DFT results

Crystal & Symmetry & Theory & Result \\
\hline
Cs2TiOF4 & Cmcm & DFT (r2SCAN) & cesium 5p occupation number per atom 5.9; band center ε_5p − E$_{VBM}$ of occupied Cs states -5.36 eV; titanium 3d occupation number per atom 2.0; band center ε_3d − E$_{VBM}$ of occupied Ti states -2.14 eV; oxygen 2p occupation number per atom 4.8; band center ε_2p − E$_{VBM}$ of occupied O states -0.41 eV \\
Ga2MoO6 & P42/mnm & DFT (r2SCAN) & gallium 4s occupation number per atom 0.5; band center ε_4s − E$_{VBM}$ of occupied Ga states -6.36 eV; gallium 4p occupation number per atom 0.7; band center ε_4p − E$_{VBM}$ of occupied Ga states -4.32 eV; molybdenum 4d occupation number per atom 3.2; band center ε_4d − E$_{VBM}$ of occupied Mo states -4.70 eV \\
MnPd$_8$Te$_2$ (manganese palladium telluride) & #12 & DFT (r2SCAN) & tellurium 5p occupation number per atom 3.9; Te 5p-band center vs. E$_F$ (occupied states) -4.79 eV \\
MgScAlO4 & R3m & DFT (r2SCAN) & scandium 3d occupation number per atom 1.2; band center ε_3d − E$_{VBM}$ of occupied Sc states -2.31 eV; aluminum 3p occupation number per atom 0.7; band center ε_3p − E$_{VBM}$ of occupied Al states -3.85 eV; oxygen 2p occupation number per atom 5.2; band center ε_2p − E$_{VBM}$ of occupied O states -2.08 eV \\
V$_4$W$_2$Zn$_3$C$_3$ (vanadium tungsten zinc carbide) & #15 & DFT (r2SCAN) & carbon 2p occupation number per atom 3.3; C 2p-band center vs. E$_F$ (occupied states) -5.35 eV \\
Ca$_2$CoIrN$_2$ (calcium cobalt iridium nitride) & #47 & DFT (r2SCAN) & cobalt 3d occupation number per atom 7.6; Co 3d-band center vs. E$_F$ (occupied states) -2.14 eV; iridium 5d occupation number per atom 7.7; Ir 5d-band center vs. E$_F$ (occupied states) -2.72 eV; nitrogen 2p occupation number per atom 4.4; N 2p-band center vs. E$_F$ (occupied states) -4.56 eV \\
Ta$_6$Ni$_{16}$Ge$_7$ (tantalum nickel germanide) & #225 & DFT (r2SCAN) & tantalum 5d occupation number per atom 4.0; Ta 5d-band center vs. E$_F$ (occupied states) -2.98 eV; nickel 3d occupation number per atom 8.9; Ni 3d-band center vs. E$_F$ (occupied states) -2.45 eV; germanium 4s occupation number per atom 1.3; Ge 4s-band center vs. E$_F$ (occupied states) -10.55 eV \\
Zr$_4$AuGa intermetallic & #124 & DFT (r2SCAN) & zirconium 4d occupation number per atom 3.1; Zr 4d-band center vs. E$_F$ (occupied states) -1.19 eV; gold 5d occupation number per atom 9.4; Au 5d-band center vs. E$_F$ (occupied states) -5.62 eV; gallium 4s occupation number per atom 1.1; Ga 4s-band center vs. E$_F$ (occupied states) -6.43 eV \\